Computed values

wurtzite AlN [P63mc], Zn on Al's site next to a vacancy of N, charge +1, spin 1/2, about Cs symmetry, nucleus: Al with 4 N at 1.84 to 1.90 Å, 3.14 Å from the atom with the most spin by DD-PBE0 on HSE06 geometries (remark: the isotropic part lacks core polarization) -> isotropic hyperfine parameter a for ²⁷Al 8.07 MHz, axial part b of the aluminum-27 hyperfine interaction (A∥ = A_iso + 2b) 0.37 MHz
α-Al2O3 [R-3c], F on O's site next to Mg on Al's site, charge +1, spin 1/2, about C1 symmetry, nucleus: Al with 6 O at 1.83 to 1.98 Å, 1.88 Å from the atom with the most spin by PBEsol on HSE06 geometries (remark: HSE06, which gave the structure, may spread the hole too far; the isotropic part lacks core polarization) -> isotropic hyperfine parameter a for ²⁷Al -14.1 MHz, axial part b of the aluminum-27 hyperfine interaction (A∥ = A_iso + 2b) 0.33 MHz
monoclinic ZrO2 [P21/c], Al on Zr's site next to interstitial H, charge -1, spin 1/2, about C1 symmetry, nucleus: Al with 6 O at 1.88 to 2.10 Å, part of the defect, 4.25 Å from the atom with the most spin by r2SCAN on HSE06 geometries (remark: this charge is never the stable one; the isotropic part lacks core polarization) -> isotropic hyperfine parameter a for ²⁷Al 0.33 MHz, axial part b of the aluminum-27 hyperfine interaction (A∥ = A_iso + 2b) 0.11 MHz